DFT results

monoclinic Zr₂NbCN₂ [Cm]; GGA-PBEsol; mean interatomic distance between carbon and its 5 nearest neighbouring atoms: 2.229 angstrom